First-principles data

## HfZrO4 (Pc), S on O's site, polar orthorhombic phase, Hf and Zr in alternate (001) planes, charge +3, spin 1/2, on the O site with 2 Hf and 1 Zr at a mean 2.11 Å, about C1 symmetry, nucleus: S with 1 O at 1.64 Å, 1 Zr at 2.46 Å and 3 Hf at 2.51 to 3.03 Å, part of the defect and with the most spin
DD-PBE0 on HSE06 geometries results
remark: this charge is never the stable one
quadrupole coupling eQVzz/h of ³³S: 48.2 MHz
net spin on the atom (in its Voronoi cell): 0.441 electrons

## baddeleyite-type HfO₂, Ca(Hf)-S(O), charge -1, spin 1/2, on the O site with 3 Hf at a mean 2.08 Å, about C1 symmetry, nucleus: S with 2 O at 2.35 to 2.57 Å, 3 Hf at 2.43 to 2.75 Å and 1 Ca at 2.90 Å, part of the defect and with the most spin
DD-PBE0 on HSE06 geometries results
remark: this charge is never the stable one
quadrupole coupling eQVzz/h of ³³S: -31.3 MHz
net spin on the atom (in its Voronoi cell): 0.580 electrons